Simulation summary

At the DFT (PBE) level, YCd₄SbSO₃ in P4mm (remark: doubtful: the cell and its end members may not have kept one structure) shows an excess enthalpy over a mechanical mixture of P4/mmm YCd₄SbO₄ and P4/mmm YCd₄SbS₄ of 49.88 meV/atom.